Simulation summary

H_i defect in amorphous In-Ga-Zn oxide, cation ratio In:Ga:Zn = 2:2:1 (168-atom supercell, sample 3, E$_{F}$ at the CBM, referenced to ½H$_{2}$) was studied in HISS (remark: a learned potential made the glass; the activation energy is too high, to judge by measurements), where its combined formation (lowest) and long-range migration energy, E$_{f}$ + E$_{b}$, in the +1 charge state equals 0.68 eV.
H_i defect in amorphous In-Ga-Zn oxide, cation ratio In:Ga:Zn = 3:2:1 (174-atom model no. 5) was studied in HISS + transition-state theory with r²SCAN prefactors (remark: a learned potential made the glass; the activation energy is too high, to judge by measurements), where its log10 of the defect diffusivity in cm²/s, charge +1, 100 °C equals -15.4 and its log10 of the defect diffusivity in cm²/s, charge +1, 200 °C equals -12.5.
Within r²SCAN + one-dimensional multiphonon theory with HSE06 coupling, the V$_\text{Ga}$–W$_\text{In}$ center in IGZO in P2/m (ordered-cation cell, In site, coordination number 6 (O), d$_{avg}$ = 2.19 Å, M = 2 μB (q = +2), M = 1 μB (q = +1)) (remark: one charge would lose its carrier to a band; such values missed their lab check badly, and real capture can be far faster) is found to have a hole capture cross-section σ$_{p}$ at 300 K via direct multiphonon emission, defect charge q = +1 before capture of 3.1e-21 cm².
A surface Hf atom (bonded to 4 F and 4 O; 2.2 Å below the adsorbate-free surface's top heavy atom) beside intact adsorbed W(CO)6 on surface-fluorinated ($\bar{1}$11)-oriented monoclinic HfO$_{2}$ (fluorine areal density 18.3 nm⁻²) (coverage 0.76 × 10¹⁴ cm⁻²) was studied in PBEsol ΔSCF on r²SCAN+rVV10 geometries (remark: its lab check passed, but had no case like this; the surface is metastable, as it has a lower form; its calibration, in a metal, may not carry over; a bond of the surface opens; less sure, as electrons probably drifted into a level that the hole pulls down; less sure for a transition metal in a compound), where its Hf 4f7/2 BE (vs. E$_{vac}$ of the adsorbate-free surface, one-point calibration to experiment) equals 24.26 eV.
The F$_\text{O}$–B$_\text{Mg}$ center in magnesia in Fm$\bar{3}$m (charge +1, spin 1/2, about Cs symmetry, nucleus: O with 1 B at 1.51 Å and 5 Mg at 2.09 to 2.46 Å, 1.51 Å from the atom with the most spin) was studied in hybrid DFT (HSE06), where its isotropic ¹⁷O hyperfine constant A$_{iso}$ equals -47.7 MHz, its ¹⁷O anisotropic HFCC A$_{aniso}$ (A∥ = A$_{iso}$ + 2A_aniso) equals -5.36 MHz, its eQV_zz/h at the ¹⁷O nucleus equals -4.34 MHz, its EFG asymmetry parameter η equals 0.09, its local spin population from Voronoi analysis equals 0.036 electrons and its integrated s spin density inside the atomic PAW sphere equals 0.005 electrons.
CH$_{3}$CH(CH$_{3}$)NH* on Al-terminated NiAl(100) was studied in rev-vdW-DF2, where its net QTAIM charge on the adsorbate equals -0.92 e, its adsorption-induced work function shift Δφ for a surface area of 1.0 nm² per adsorbate equals -0.56 eV and its highest-frequency harmonic mode of the adsorbate equals 3219 1/cm.
the aqueous cleavage of the Si-N bond of Si(OH)2F-NHSiH3 (a cluster model of silicon nitride) by OH⁻ with N(CH3)4⁺ (3 further explicit waters, etchant at 1 mol/L, its parts already together, associative path) was studied in r²SCAN-D4/SMD//B3LYP-D4 (remark: this method missed its lab check), where its ΔG‡ of TS4 (Si–N bond scission) measured from the separated reactants at 25 °C equals -6.7 kJ/mol and its Gibbs free energy change from the separated reactants to the product complex at 25 °C equals -57.4 kJ/mol.
The In$_\text{Ga}$–Be$_\text{Ga}$ center in monoclinic gallium(III) oxide (charge 0, spin 1/2, on the Ga site with 4 O at a mean 1.84 Å and the Ga site with 6 O at a mean 2.00 Å, about C1 symmetry, nucleus: O with 1 Be at 1.84 Å, 1 Ga at 2.10 Å and 1 In at 2.22 Å, with the most spin) was studied in hybrid DFT (HSE06), where its ¹⁷O HFC principal value A$_{ii}$ (lowest in magnitude) equals 79.5 MHz, its ¹⁷O principal hyperfine coupling constant (middle by magnitude) equals 80.2 MHz, its oxygen-17 hyperfine interaction tensor eigenvalue farthest from zero equals -311 MHz and its core contribution to the ¹⁷O Fermi contact term equals 112 MHz.
A Cr$_\text{Ti}$ center in anatase titania in I4$_{1}$/amd (total magnetization (μB): 1 for q = +1, 2 for q = 0) was studied in HISS, where its configuration coordinate displacement ΔQ for the +1/0 transition equals 2.80 amu^½ Å and its maximum atomic displacement between charge states +1 and 0 equals 0.28 Å.
A free-standing [010] NW (diameter 0.61 nm) of Ru$_{2}$Si in Pnma (wire stoichiometry Ru$_{6}$Si$_{3}$, 9 atoms in the 1D unit cell, temperature 300 K, axial current flow) was studied in PBEsol on rescaled r²SCAN geometries (remark: not checked against measurements), where its ballistic conductance at -0.2 eV relative to the Fermi level equals 2.95 G₀, its ballistic conductance at -0.1 eV relative to the Fermi level equals 2.75 G₀, its ballistic conductance at +0.1 eV relative to the Fermi level equals 4.16 G₀ and its ballistic conductance at +0.2 eV relative to the Fermi level equals 3.14 G₀.
Within hybrid DFT (HSE06), P21/c Hf$_{0.5}$Zr$_{0.5}$O$_{2}$ with 6.25% of the cations replaced by Sr and 12.5% by Ta (0 GPa, Hf$_{13}$Zr$_{13}$Ta$_{4}$Sr$_{2}$O$_{64}$ quasirandom supercell, single configuration) (remark: not checked against measurements) is found to have a theoretical energy gap (counting any defect levels) of 5.15 eV.
interstitial H near the SiO$_{2}$/Si$_{0.75}$Ge$_{0.25}$(110) interface, with Si$_{0.75}$Ge$_{0.25}$ strained to match Si (2.2 Å into the Si0.75Ge0.25 from interface 1, bonded to 2 Si at charge +1, bonded to 1 Si at charge -1, Fermi level at the VBM of Si0.75Ge0.25, against H2 molecules) was studied in hybrid DFT (HSE06) (remark: one site in one model; not checked against measurements), where its formation energy of the defect with charge q = +1 equals 0.80 eV, its formation energy of the defect with charge q = 0 equals 1.14 eV and its formation energy of the defect with charge q = -1 equals 1.80 eV.
A Zn atom (bonded to 4 O; to 5 O without the defect; 2.17 Å from the defect) at an O vacancy (charge 0; the missing O was bonded to 1 In and 3 Zn; nearest metals In at 2.1 Å, Zn at 2.2 Å, Zn at 2.5 Å, Zn at 2.7 Å and Zn at 3.1 Å) in amorphous In-Zn oxide (In:Zn = 1:5) was studied in LAK on r²SCAN geometries (remark: such values missed their lab check; a learned potential made the glass; it may ionize in a larger cell), where its ⁶⁷Zn quadrupole coupling constant (C_Q) equals -17.9 MHz.
Within ωB97M-V//r²SCAN+rVV10, the reaction O-H* + Mn(iPr-amd)2 → O-Mn(iPr-amd)* + HiPr-amd (first ligand exchange; iPr-amd = N,N'-diisopropylacetamidinato) on SiO$_{2}$(101) surface (α-cristobalite) bearing 4.9 OH/nm² as single silanols (1.63 nm² surface cell) (remark: r2SCAN+rVV10 missed its lab check on barriers; a lower path may exist; a second program differs on some of this step's energies) is found to have a ΔE‡ (from the adsorbed state) of 0.18 eV, a saddle-point energy relative to the separated reactants of -1.15 eV, a reverse activation energy from the adsorbed products of 0.67 eV and an overall reaction barrier, maximum energy rise from any state to a subsequent state, including product desorption of 0.94 eV.
Within hybrid DFT (HSE06), monoclinic (P21/c) HfO2 with La on 12.5% of the cation sites and compensating vacancies on 3.12% of the O sites, with the dopants filling adjacent cation planes in turn, normal to the polar phase's c axis (stress-free, Hf28La4O62 cell) (remark: not checked against measurements) is found to have a shortest axis of the pseudocubic unit cell of 5.178 Å, a second-longest pseudocubic lattice parameter of 5.233 Å and a longest pseudocubic lattice parameter of 5.366 Å.
the gas-phase dissociation CoCp(NMe3) → CoCp + NMe3 was studied in PBE0-D3(BJ)//ωB97X-D3(BJ) (remark: not checked against measurements), where its D_0 equals 1.37 eV.